DFT results

| Formula | Symmetry | System | Functional | Remark | Electron work function [eV] | expt. |
|---|---|---|---|---|---|---|
| Sn4In2NiSc2(100) surface | Cmmm, no. 65 | slab thickness = 8.5 Å | DFT-LDA | - | 4.41 | - |
| Ti2NbMo3 | Amm2 | (010) surface, 6.5 Å film | r²SCAN+SOC | - | 4.47 | - |
| Al2Pd8Hf(001) surface | Immm, no. 71 | slab thickness = 6.1 Å | r2SCAN meta-GGA | - | 4.71 | - |
| MnRhSb | F-43m | (110) surface, 4.2 Å film | vdW-DF2 | - | 4.63 | - |
| InTi4MgN2(11-20) surface | P-6m2, no. 187 | slab thickness = 6.1 Å | HSE06 hybrid DFT | - | 3.28 | - |
| AgCu7 | P4/mmm | (110) surface, 7.4 Å film | GGA-PBEsol | - | 4.60 | - |
| rhodium(001) surface | - | slab thickness = 17.0 Å | GGA-PBEsol | - | 5.20 | Rh (fcc, Fm-3m): work function = 4.8 eV (photoelectric) |
| PdSc3O(100) surface | I4/mcm, no. 140 | slab thickness = 6.0 Å | GGA-PBEsol | - | 2.78 | - |
| BiInMg2(100) surface | Pmmn, no. 59 | slab thickness = 8.0 Å | r2SCAN meta-GGA | doubtful: the k-mesh, or the interpolation on it, may be too coarse | 3.62 | - |
| Mo6V(0001) surface | R-3m, no. 166 | slab thickness = 6.3 Å | HISS | - | 3.92 | - |
| Co3Mn3Si2(11-20) surface | R3m, no. 160 | slab thickness = 9.8 Å | r2SCAN meta-GGA | - | 4.38 | - |
| PdRh(11-20) surface | P3m1, no. 156 | slab thickness = 5.4 Å | HSE06 hybrid DFT | - | 4.92 | - |
| GaIrGe2(110) surface | Cmcm, no. 63 | slab thickness = 10.7 Å | HSE06 hybrid DFT | - | 4.47 | - |
| CuSc3(010) surface | Pnma, no. 62 | slab thickness = 13.0 Å | r²SCAN+D3(BJ)-ATM | - | 3.21 | - |
| Ba2CuO3 | Immm | (100) surface, 9.4 Å film | HSE06 hybrid DFT | - | 2.71 | - |
| YScIrZn | F-43m | (110) surface, 7.1 Å film | r²SCAN+SOC | - | 3.53 | - |
| Sc4HfRu | P4/mmm | (110) surface, 4.5 Å film | r2SCAN meta-GGA | - | 3.36 | - |
| Mo5NbTa4(110) surface | P4/mmm, no. 123 | slab thickness = 4.5 Å | r²SCAN+D3(BJ)-ATM+SOC | - | 4.56 | - |
| AlPd6Ba2Sb(11-20) surface | R-3m, no. 166 | slab thickness = 10.3 Å | r²SCAN+SOC | doubtful: the cell's symmetry or starting geometry may have kept it from a lower structure | 3.94 | - |
| PtCo2Si2(100) surface | P4/mbm, no. 127 | slab thickness = 16.5 Å | GGA-PBEsol | doubtful: a missing or small moment may come from starting with too little spin, or none | 4.94 | - |
| titanium(III) oxide | - | (11-20)-oriented slab, t ≈ 8 Å, outermost O atoms replaced with S | GGA-PBEsol | - | 5.03 | - |
| NiRuW2 | - | (100)-oriented slab, t_film ≈ 8 Å, surface ∥ parent {110}_tet, Co replacing the outermost Ni | GGA-PBEsol | - | 4.74 | - |
| CoCuSn4 | R-3m | (11-20) surface, 6.6 Å film | r²SCAN+rVV10 | - | 4.55 | - |
| BiTi3(100) surface | I4/mcm, no. 140 | slab thickness = 10.7 Å | DFT-LDA | - | 3.84 | - |
| UPS(100) surface | P4/nmm, no. 129 | slab thickness = 11.1 Å | r2SCAN meta-GGA | - | 3.91 | - |
| Al4CrHf(001) surface | Pmma, no. 51 | slab thickness = 19.7 Å | r2SCAN meta-GGA | - | 4.22 | - |
| Au4PtSc5(101) surface | P4/mmm, no. 123 | slab thickness = 13.2 Å | HSE03 | - | 3.54 | - |
| Co3WTi4(110) surface | P4/mmm, no. 123 | slab thickness = 10.7 Å | GGA-PBEsol | - | 4.32 | - |
| ZnAu2Sc(110) surface | Fm-3m, no. 225 | slab thickness = 9.2 Å | HSE06 hybrid DFT | - | 3.98 | - |
| Pt2TaS3Se3 | Cm, no. 8 | nanosheet, layer count 2 | HISS | doubtful | 4.65 | - |
| Ti2Ta2Zn | Fmmm | (100) surface, 5.2 Å film | GGA-PBEsol | - | 3.77 | - |
| Zn3CuAu2Sc3(10-10) surface | P-62m, no. 189 | slab thickness = 6.1 Å | vdW-DF | - | 3.13 | - |